Calculated properties

| crystal | case | method | remark | result |
|---|---|---|---|---|
| bare W(110) | reaction HfCl4 → HfCl3* + Cl* at a full inhibitor layer of benzoic acid (bound by PhCOOH → C7H5O2* + ½ H2; 2.0 per nm²), less one molecule per cell,, 1.48 nm² cell, gas at 10 Pa | transition-state theory on rev-vdW-DF2//r2SCAN+rVV10 | not checked against measurements; with estimated vibrations | lg(k/s⁻¹) for the reaction starting from the adsorbed state, 250 °C 9.0 |
| Si(100)-(2×1), with one H on each dimer atom, carrying the product of Mo(MeCp)(CO)2(NO) → Mo(MeCp)(CO)(NO)* + CO | H2 adsorbed, 1.18 nm² cell | rev-vdW-DF2//r2SCAN+rVV10 | not checked against measurements | molecular E_ads, negative for exothermic adsorption -0.07 eV |
| amorphous HfO2 with 6.7 OH per nm² | reaction [C6H6N]* + HfCp(OMe)3 → OMe* + [C6H6N]Hf(C5H5)(OMe)2 (HfCp(OMe)3 = (cyclopentadienyl)trimethoxohafnium) at a full inhibitor layer of aniline (bound by aniline + OH* → C6H6N* + H2O; 4.2 per nm²), less one molecule per cell,, 1.19 nm² cell, gas at 10 Pa | transition-state theory on rev-vdW-DF2//r2SCAN+rVV10 | not checked against measurements; from a constrained structure, not a true saddle; one patch of a glass that a learned potential made; the products lie above the transition state; with estimated vibrations | lg(k/s⁻¹) for the reaction starting from the adsorbed state, 250 °C -4.6 |
| bare Cu(100) | bis(ethylcyclopentadienyl)ruthenium adsorbed on a full inhibitor layer of butanethiol (bound by BuSH → C4H9S* + ½ H2; 5.9 per nm²), 1.01 nm² cell | r2SCAN+rVV10 | not checked against measurements; crowded by its periodic images | molecular E_ads, negative for exothermic adsorption -0.70 eV |